Simulation summary

With optB88-vdW, we obtain for Fe5Ni3 intermetallic [C222] (biaxial ε∥ = +2% in (001) ∥ {110}_cubic) a near-Fermi-level density of states (DOS, window half-width ≈ 0.4 eV) of 1.048 states/eV per atom, a spin polarization near EF of -39.77 % and a maximum site-projected spin moment of 2.561 Bohr magnetons.

With GGA-PBEsol, we obtain for the (11-20) surface of Sn2GeSi [R3m] (6.4 Å film, hydrogen-capped) an ionization energy of 4.73 eV.

Calculations on neutral H in an interstitial position in 3C-Ag (27-atom supercell, elemental reference states) with PBE+D3 (remark: doubtful: it includes the strain energy of another functional's geometry) yield a ΔEf of 0.42 eV.

With HSE06@PBE, we obtain for the thallium bismuth sulfide TlBiS2 [R-3m] (at a (0001) biaxial strain of +1.5%) a computed maximum gap around the Fermi energy of 0.994 eV and a computed energy gap between occupied and unoccupied states of 0.994 eV. In experiments on unstrained TlBiS2 (R-3m), the band gap is 0.4 eV.

With GGA-PBEsol, we obtain for B substituting for Ga in GaAl2 [P-3m1] (1 in 9) (remark: doubtful) a ΔE_sub of 2.19 eV.

With GGA-PBEsol, we obtain for the potassium tin chloride K2SnCl6 [P2_1/c] a computed maximum gap around the Fermi energy of 2.860 eV and a computed energy gap between occupied and unoccupied states of 2.860 eV.

Calculations on GeO2 [P6_3/mmc] with GGA-PBE (remark: doubtful: it includes the strain energy of another functional's geometry) yield a ΔEf of -1.33 eV/atom. Experiment gives GeO2 (phase not stated) a formation enthalpy of -2 eV/atom (298 K).

With PBE+D3, we obtain for a GeSi2C2Sn(11-20) slab [P3m1] (3.5 Å slab) a γ_surf of 0.80 J m⁻².

Calculations on an inverse Heusler Mn2CoAl(110) slab [F-43m] (8.0 Å slab) with GGA-PBEsol (remark: doubtful) yield a computed energy band gap of 0.00 eV.

With revPBE, we obtain for pyrochlore La2Hf2O7 (remark: doubtful) a me* of 2.91 m0.

Calculations on a NaTl-type LiZn(111) slab (14.0 Å slab) with GGA-PBE yield a work function of 2.82 eV.

With DFT-LDA, we obtain for a neutral Ge-on-Ti antisite (site 2 of 2) in ZrTi2GeO8 [Pm] (24-atom cell, from the pure elements) (remark: doubtful: it includes the strain energy of another functional's geometry) a ΔEf of 4.42 eV.